Simulation summary

- strontium calcium titanium oxide (SrCaTi2O6) (I-42m): HSE calculated E_gap 3.66 eV
- gold silver antimonide (AuAgSb) (P4/nmm): MACE-MPA-0 (machine-learned potential) softest optical mode frequency at q = 0 (negative if unstable) 44.40 cm^-1
- OsFe5Pt2 intermetallic (Cmmm): MACE-MPA-0 (machine-learned potential) heat of formation -0.01 eV per atom
- IrSn2 intermetallic (Fm-3m): PET-OMat-S (machine-learned potential) (remark: without LO-TO splitting) highest-frequency Γ mode without LO–TO splitting 139 cm^-1
- MoGeSi (I4mm), +1.6% (001) biaxial strain: PET-OMat-S (machine-learned potential) V/N 14.8 A^3/atom
- TaNbSe5 (P1): HSE06@PBE calculated Eg (direct) 0.990 eV
- ordered AlSb0.5P0.5 (R3m): MACE-MPA-0+D3(BJ) (machine-learned potential) G_VRH 29.83 GPa, polycrystalline Young's modulus (Hill) 79.18 GPa, C11 121.1 GPa, C12 53.91 GPa, C13 49.94 GPa, C33 138.2 GPa
- Tl (P63/mmc): RPBE calculated E_gap 0.00 eV; vs measured: band gap = 0 eV (a metal, no gap)
- RhCo (Pm-3m): PW91 heat of formation 0.19 eV per atom
- ordered NbW0.5Mo0.5 (P2/m), -1.2% (100) biaxial strain: DFT-LDA V/N 15.8 A^3/atom
- PbFCl-type YOCl, +4.5% (110) biaxial strain: GGA-PBE perpendicular strain ε⊥ along the (110) normal -2.317 %
- tungsten molybdenum oxide (W2MoO9) (Cmmm), +3% axial strain in the [001] direction: GGA-PBE V/N 14.4 A^3/atom
- indium gallium aluminum nitride (InGa3Al2N6) (Cm), +3% (001) biaxial strain: HSE06@PBE calculated Eg (direct) 3.038 eV
- Ge2SSe (R-3m): GGA-PBE C44 62.50 GPa, isotropic Poisson ratio (VRH) 0.192, polycrystalline P-wave velocity 4.995 km s⁻¹, polycrystalline shear wave velocity 3.084 km s⁻¹, Debye temperature from elastic wave velocities 364.1 K
- Ba3ZrTi2O9 (Pmm2): r²SCAN V/N 13.7 A^3/atom
- scandium indium gallium oxide (Sc2InGaO6) (P-3m1), +0.8% (0001) biaxial strain: rev-vdW-DF2 harmonic average of the effective mass of holes over crystal directions 0.679 m_0
- strontium magnesium titanium oxide (SrMgTi2O6) (I4mm): rSCAN (remark: doubtful) harmonic average of the effective mass of holes over crystal directions 1.467 m_0
- ordered Sn0.5Ge0.5 (F-43m): GGA-PBE (remark: doubtful) average DOS within approximately ±0.2 eV of the Fermi level 0.056 states/eV per atom
- 1H-CaAlSi (P-6m2), +1.5% (0001) biaxial strain: PW91 average DOS within approximately ±0.2 eV of the Fermi level 0.346 states/eV per atom, average vF 6.581 10⁵ m/s
- potassium magnesium zirconium oxide (K2MgZrO4) (F-43m): GGA-PBE heat of formation -2.33 eV per atom
- IrAuAg2 intermetallic (Pmm2): GGA-PBE (remark: doubtful) average vF 4.047 10⁵ m/s
- In2GaAs2Sb (P3m1): GGA-PBEsol density 5.566 g/cm3, mean nearest-neighbour distance 2.584 Å, lattice parameter a 4.306 Å, unit cell dimension c 10.61 Å, mean distance d_avg of the 4 nearest atoms from the As site 2.593 Å
- PtPdNi2 intermetallic (I-4m2): GGA-PBEsol V/N 12.7 A^3/atom
- MgSnSiO5 (Amm2), +1.6% axial strain in the [001] direction: HSE calculated Eg (direct) 4.293 eV